Simulation summary

optB88-vdW//rev-vdW-DF2 run on reaction TiF4* + H* → TiF3* + HF* on Si-terminated C54-TiSi2(111) (remark: the same calculation in rev-vdW-DF2 missed its lab check; the saddle is only one stage's, and another may be higher; DFT didn't follow the whole path) finished: reaction barrier referenced to the separately adsorbed reactants = 1.51 eV
RPBE//rev-vdW-DF2 run on reaction Si3H8* + Br* → SiH3SiH2SiH2* + HBr* on Si-terminated ZrSi2(021) (axes c < a < b) (remark: a pose with a barely broken bond is lower) finished: reaction barrier referenced to the separately adsorbed reactants = 1.73 eV
r²SCAN+rVV10//rev-vdW-DF2 run on the reaction CH3CH2C(C)O* + O* → CH3CHC(C)O* + OH* on Ru(10-15) (remark: the same calculation in rev-vdW-DF2 missed its lab check) finished: reaction barrier referenced to the separately adsorbed reactants = 1.49 eV
RPBE//rev-vdW-DF2 run on H2* + F* → HF* + H* on Ir(211) (remark: the program warned about an electronic state; the path may rise further; only an estimate, as no saddle converged) finished: reaction barrier referenced to the separately adsorbed reactants = 0.10 eV
RPBE//rev-vdW-DF2 run on elementary step AlH3* + NiCl2* → AlH3Cl* + NiCl* on Al/Ni-terminated NiAl(110) (remark: the saddle has no imaginary mode on a rigid slab; close to its periodic image, so may depend on the cell's size; the saddle is only one stage's, and another may be higher; DFT didn't follow the whole path) finished: reaction barrier referenced to the separately adsorbed reactants = 0.30 eV
RPBE//rev-vdW-DF2 run on reaction Co(EtCp)* + O* → Co(cyclo[C(CHCH3)CHCHCHCH])* + OH* on Co(0001) (remark: the top lies below the separated reactants or products) finished: reaction barrier referenced to the separately adsorbed reactants = 1.03 eV
r²SCAN+rVV10//rev-vdW-DF2 run on reaction Mo((CH3)3CN)2(N(CH3)2)2* + O* → Mo(CH3C(CH2)(CH3)N)((CH3)3CN)(N(CH3)2)2* + OH* on Mo(110) precovered with 9.1 O per nm², slab cell with a surface area of 1.75 nm² (remark: the same calculation in rev-vdW-DF2 missed its lab check on clean surfaces' barriers; the layer rearranges into a higher form than its reference, and a lower one may exist) finished: reaction barrier referenced to the separately adsorbed reactants = 1.87 eV
r²SCAN+rVV10//rev-vdW-DF2 run on the reaction NbI5* + H* → NbI4* + HI* on Si-terminated NbSi2(10-12) (remark: the same calculation in rev-vdW-DF2 missed its lab check; further bonds break past the saddle) finished: reaction barrier referenced to the separately adsorbed reactants = 1.46 eV
optB88-vdW//rev-vdW-DF2 run on reaction OCHC(O)O* + O* → OC(O)CO* + OH* on the Cu(111) surface (remark: the same calculation in rev-vdW-DF2 missed its lab check) finished: reaction barrier referenced to the separately adsorbed reactants = 0.74 eV
RPBE//rev-vdW-DF2 run on reaction CH3CHC(O)CHCHC* + O* → CH2CHC(O)CHCHC* + OH* on the Rh(211) surface finished: reaction barrier referenced to the separately adsorbed reactants = 1.50 eV
optB88-vdW//rev-vdW-DF2 run on the reaction Al(CH3CH(CH2)CH3)3Cl* + Ir(CO)3* → Al(CH3CH(CH2)CH3)2Cl* + Ir(CH3CH(CH2)CH3)(CO)3* on Al/Ir-terminated IrAl(110) (remark: the same calculation in rev-vdW-DF2 missed its lab check; a bond is so stretched that an adsorbate may be little more than its pieces; the barrier may be far too high, as the path may not begin at the reactant's lowest pose; the path may not begin at the reactant's pose) finished: reaction barrier referenced to the separately adsorbed reactants = 1.30 eV
optB88-vdW//rev-vdW-DF2 run on surface reaction Al(CH3CH(CH2)CH3)3(ads) + Ta(CH3)3Cl2(ads) → Al(CH3CH(CH2)CH3)3Cl(ads) + Ta(CH3)3Cl(ads) on Al-terminated Al3Ta(110) (remark: the same calculation in rev-vdW-DF2 missed its lab check; an adsorbed state has a lower form, perhaps behind a barrier; a lower minimum lies just before the saddle; the top lies below the separated reactants or products) finished: reaction barrier referenced to the separately adsorbed reactants = -0.44 eV
RPBE//rev-vdW-DF2 run on reaction Ti(N(CH3)2)* + H* → Ti* + HN(CH3)2* on N/Ti-terminated TiN(100) (remark: the saddle is only one stage's, and another may be higher; DFT didn't follow the whole path) finished: reaction barrier referenced to the separately adsorbed reactants = 0.91 eV
rev-vdW-DF2 run on reaction Al(CH3CH(CH2)CH3)3I* + TiI3* → Al(CH3CH(CH2)CH3)2I* + Ti(CH3CH(CH2)CH3)I3* on Al-terminated γ-TiAl(110) (remark: this method missed its lab check) finished: reaction barrier referenced to the separately adsorbed reactants = 1.15 eV
rev-vdW-DF2 run on reaction of adsorbed Si2H6 with adsorbed I to form adsorbed SiH3SiH2 and HI on the Si-terminated (210) surface of HfSi (lattice constants b < c < a) (remark: this method missed its lab check) finished: reaction barrier referenced to the separately adsorbed reactants = 1.44 eV
RPBE//rev-vdW-DF2 run on reaction C2H5* + O* → C2H4* + OH* on the Ni(111) surface finished: reaction barrier referenced to the separately adsorbed reactants = 1.12 eV